DFT results

Q: What does rev-vdW-DF2//r2SCAN+rVV10 give for the etch step (*O)2SiF2 + CF3(g) → (*O)SiF2(CF3) + *O• (CF3• breaking the Si-O back bond, from the Si side; once the site has reacted with 1 HF) on F/α-cristobalite SiO<sub>2</sub>(101) at a coverage of 4.9 nm⁻² (simulation box with 1.63 nm² in-plane area) (remark: not checked against measurements)?
A: The energy change on adsorption of the intact reactant (negative if bound) is -0.16 eV and the E<sub>rxn</sub> (product minus isolated reactants) is 2.05 eV.